* YNb5C6 [C2/m]: DFT (r2SCAN) mean atomic volume 11.8 Å³/atom